First-principles data

Within r2SCAN, CoFe5MnV (C2/m) is found to have a ρ of 7.75 g/cm^3, an energy above the convex hull of competing phases of 56 meV atom⁻¹, an atomisation energy per atom of 4.58 eV per atom and a N(E_F) of 0.45 per eV per atom.
Within r2SCAN, ScAl3N4 (Amm2) is found to have a ρ of 3.31 g/cm^3, an energy above the convex hull of competing phases of 201 meV atom⁻¹ and an atomisation energy per atom of 5.82 eV per atom.
AuInNb9 (I4mm) was studied in r2SCAN, where its ρ equals 9.46 g/cm^3, its energy above the convex hull of competing phases equals 57 meV atom⁻¹, its atomisation energy per atom equals 5.82 eV per atom and its N(E_F) equals 0.84 per eV per atom.
Within PBEsol, B6Mg3Ni20 (Fm-3m) is found to have a ρ of 7.64 g/cm^3, an energy above the convex hull of competing phases of -9 meV atom⁻¹ and a N(E_F) of 0.50 per eV per atom.
Within r2SCAN, CuNb2Zn3 (P6_3/mmc) is found to have a ρ of 8.53 g/cm^3, an energy above the convex hull of competing phases of 22 meV atom⁻¹, an atomisation energy per atom of 3.67 eV per atom and a N(E_F) of 0.76 per eV per atom.
O3SbSc (R-3) was studied in vdW-DF-cx, where its ρ equals 5.41 g/cm^3.
Within LDA, 1T-Se2Ta is found to have a ρ of 9.19 g/cm^3, an energy above the convex hull of competing phases of 22 meV atom⁻¹ and a N(E_F) of 0.47 per eV per atom. As measured, it has a density of 8.569 g/cm³ (1T).
wurtzite AlP (P63mc) was studied in r2SCAN+rVV10, where its ρ equals 2.35 g/cm^3, its energy above the convex hull of competing phases equals 5 meV atom⁻¹ and its atomisation energy per atom equals 4.37 eV per atom. As measured, AlP (F-43m) has a density of 2.38 g/cm³ (298 K) and a cohesive energy of 4.26 eV per atom (bulk 3D crystal).
Within r2SCAN+U, Cu2HgO2 (C2/m) is found to have a ρ of 8.12 g/cm^3 and an energy above the convex hull of competing phases of 154 meV atom⁻¹.
BiIn2Te4 (I4/m) was studied in r2SCAN+rVV10, where its ρ equals 6.30 g/cm^3, its energy above the convex hull of competing phases equals 78 meV atom⁻¹ and its atomisation energy per atom equals 2.85 eV per atom.
O4RhV (Cmcm) was studied in r2SCAN, where its ρ equals 5.02 g/cm^3, its energy above the convex hull of competing phases equals -46 meV atom⁻¹ and its atomisation energy per atom equals 5.42 eV per atom.
Within r2SCAN+rVV10, MgSb2 (I4_122) is found to have a ρ of 4.82 g/cm^3, an energy above the convex hull of competing phases of 34 meV atom⁻¹ and an atomisation energy per atom of 2.69 eV per atom.
Within r2SCAN, Fe3Ge (Fm-3m) is found to have a ρ of 8.38 g/cm^3, an energy above the convex hull of competing phases of 65 meV atom⁻¹, an atomisation energy per atom of 4.48 eV per atom and a N(E_F) of 0.71 per eV per atom.
Within r2SCAN+rVV10, Ca3Sc2S5 (C2/m) is found to have a ρ of 3.03 g/cm^3 and an energy above the convex hull of competing phases of 47 meV atom⁻¹.
Within r2SCAN, InO3Sc (R-3) is found to have a ρ of 5.65 g/cm^3, an energy above the convex hull of competing phases of 37 meV atom⁻¹ and an atomisation energy per atom of 5.79 eV per atom.
Within r2SCAN, BHfInIr6 (F-43m) is found to have a ρ of 18.51 g/cm^3, an atomisation energy per atom of 6.94 eV per atom and a N(E_F) of 0.318 per eV per atom.
B6C6LiMgNa2 (P312) was studied in r2SCAN, where its ρ equals 2.32 g/cm^3, its energy above the convex hull of competing phases equals 54 meV atom⁻¹, its atomisation energy per atom equals 5.70 eV per atom and its N(E_F) equals 0.18 per eV per atom.
Within r2SCAN, ordered Cd0.25Zn0.75S (P-43m) is found to have a ρ of 4.33 g/cm^3, an energy above the convex hull of competing phases of 18 meV atom⁻¹ and an atomisation energy per atom of 3.08 eV per atom.
BaO3Th (R-3c) was studied in r2SCAN, where its ρ equals 7.54 g/cm^3, its energy above the convex hull of competing phases equals 19 meV atom⁻¹ and its atomisation energy per atom equals 6.92 eV per atom. In the lab, BaO3Th (perovskite type) shows a density of 7.68 g/cm³ (X-ray cell volume).
B2 IK was studied in r2SCAN+rVV10, where its ρ equals 3.62 g/cm^3, its energy above the convex hull of competing phases equals 41 meV atom⁻¹ and its atomisation energy per atom equals 2.84 eV per atom. Experiment gives IK (Fm-3m) a density of 3.12 g/cm³ (293 to 298 K) and a cohesive energy of 2.7 eV per atom.
Within r2SCAN, rhombohedral KNbO3 (R3m) is found to have a ρ of 4.59 g/cm^3, an energy above the convex hull of competing phases of -65 meV atom⁻¹ and an atomisation energy per atom of 5.94 eV per atom. As measured, KNbO3 (Amm2) has a density of 4.64 g/cm³ (298 K).
C4NbTi2W (Cmmm) was studied in r2SCAN, where its ρ equals 8.37 g/cm^3, its energy above the convex hull of competing phases equals 50 meV atom⁻¹, its atomisation energy per atom equals 7.46 eV per atom and its N(E_F) equals 0.33 per eV per atom.
Within r2SCAN+rVV10, MgCd2As2 (I41/acd) is found to have a ρ of 5.37 g/cm^3, an energy above the convex hull of competing phases of 13 meV atom⁻¹ and an atomisation energy per atom of 2.47 eV per atom.
Pt2Re (P6_3/mmc) was studied in r2SCAN, where its ρ equals 21.23 g/cm^3, its energy above the convex hull of competing phases equals 78 meV atom⁻¹, its atomisation energy per atom equals 6.39 eV per atom and its N(E_F) equals 0.88 per eV per atom.
BaHfTe3 (Pnma) was studied in r2SCAN+rVV10, where its ρ equals 6.83 g/cm^3, its energy above the convex hull of competing phases equals 47 meV atom⁻¹ and its atomisation energy per atom equals 4.67 eV per atom.
Within r2SCAN+rVV10, tetragonal PtS is found to have a ρ of 10.22 g/cm^3, an energy above the convex hull of competing phases of -100 meV atom⁻¹ and an atomisation energy per atom of 5.12 eV per atom. Experimentally, it has a density of 10.254 g/cm³ (cooperite, X-ray) and a cohesive energy of 4.83 eV per atom.
Within rev-vdW-DF2, BaBi3Ca2 (Pmmm) is found to have a ρ of 7.09 g/cm^3, an energy above the convex hull of competing phases of 64 meV atom⁻¹ and a N(E_F) of 0.33 per eV per atom.
Within r2SCAN, Ni2RhIr2 (Cmcm) is found to have a ρ of 15.65 g/cm^3, an energy above the convex hull of competing phases of 77 meV atom⁻¹, an atomisation energy per atom of 5.74 eV per atom and a N(E_F) of 1.17 per eV per atom.
ordered HgTa0.5Nb0.5S2 (Pm) was studied in r2SCAN+rVV10, where its ρ equals 7.75 g/cm^3, its energy above the convex hull of competing phases equals -3 meV atom⁻¹, its atomisation energy per atom equals 4.55 eV per atom and its N(E_F) equals 0.28 per eV per atom.
Within r2SCAN+rVV10, Nb2Ti (P2_1/m) is found to have a ρ of 7.38 g/cm^3, an energy above the convex hull of competing phases of 26 meV atom⁻¹, an atomisation energy per atom of 6.13 eV per atom and a N(E_F) of 1.28 per eV per atom.
Mo2O6W (P4_2nm) was studied in r2SCAN+U, where its ρ equals 7.46 g/cm^3, its energy above the convex hull of competing phases equals 8 meV atom⁻¹ and its N(E_F) equals 0.01 per eV per atom.
Within r2SCAN, Al5Ta2Zn (P4/mmm) is found to have a ρ of 7.47 g/cm^3, an energy above the convex hull of competing phases of 27 meV atom⁻¹, an atomisation energy per atom of 4.73 eV per atom and a N(E_F) of 0.27 per eV per atom.